| Formula | Space group | Case | Theory | Result | expt. |
|---|---|---|---|---|---|
| Zn2Hg2SSeTe2 | Cmm2 | - | PBEsol | compression modulus 53 GPa | - |
| NaCN | No. 9 | - | PET-OMat-S (machine-learned potential) | E_form -0.3 eV per atom | NaCN (III): formation enthalpy -21.46 kcal/mol |
| Mg₆GeO₈ | No. 225 | at 12 GPa | GW (G₀W₀@HSE06) | calculated energy band gap 8.1 eV | - |
| K₂CaTe₂ | No. 72 | - | r2SCAN | CBM effective mass 0.32 mₑ | - |
| Ag₂AlAsS₄ | No. 1 | - | HISS | average volume per atom 22 Å^3/atom | - |
| CsBe₄P₃ | No. 123 | +1% uniaxial strain along [100] | GAM | average volume per atom 17 Å^3/atom | - |
| HfVAl | No. 129 | - | HSE06 | calculated energy band gap 0.0 eV | - |
| Sr₂CdI₆ | No. 162 | at 1.5 GPa | MACE-MPA-0+D3(BJ) (machine-learned potential) | average volume per atom 39 Å^3/atom | - |